DFT results

Y2BiO2 (yttrium bismuth oxide) in Cmce, orthorhombic
functional: DFT-r2SCAN
mean atomic volume: 20.3 Å³/atom

Li7MgCd4GaGe3O16 in P1, triclinic
functional: DFT-r2SCAN
density: 4.69 g/cm³
E_hull (compound itself excluded from the hull): 23 meV atom⁻¹
atomization energy per atom: 4.38 eV/atom

Mg8Si7PoF48 in P-1, triclinic
functional: DFT-r2SCAN
mean atomic volume: 11.5 Å³/atom

Hf5C3Bi2 in I4/mmm, tetragonal
functional: DFT-r2SCAN
modulus of rigidity (G): 40 GPa
Young's modulus E: 98 GPa

Ca2PbSnSi2O10 in P-1
functional: DFT-r2SCAN
ΔE_f: -2.57 eV/atom

Mg2ThO4 (magnesium thorium oxide) in P4/nmm, tetragonal
functional: r2SCAN+U
density: 6.71 g/cm³
E_hull (compound itself excluded from the hull): 144 meV atom⁻¹

rooseveltite (BiAsO4)
functional: DFT-PBEsol
incompressibility: 92 GPa

In4SbAs3 in Cmcm, orthorhombic
functional: DFT-HSE06
calculated E_gap: 0.43 eV

Ca2(O2)(OH)2 in R-3m
functional: DFT-r2SCAN
mean atomic volume: 11.9 Å³/atom

Co2ZnGa4Ge in P2, (111) surface
functional: DFT-r2SCAN
remark: on the CoGa2 side of (111), next to Co
E_a(H2* dissociation, r2SCAN): 0.10 eV
TS energy for H2 bond scission calculated with the r2SCAN meta-GGA: -0.55 eV
r2SCAN energy of H2 fragments coadsorbed on neighboring sites: -0.60 eV

Y10O9(O2)6 in P-1, triclinic
functional: r2SCAN+rVV10
Wulff shape elongation: 1.34
Wulff shape flatness: 2
area fraction of the dominant facet family in the Wulff shape: 54 %
surface energy weighted by Wulff facet area fractions: 1.04 J/m²
5 nm particle formation energy: -3.035 eV/atom
degree of sphericity of the equilibrium crystal habit: 0.76

ThNTe in P4/nmm, tetragonal
functional: DFT-r2SCAN
mean atomic volume: 22.7 Å³/atom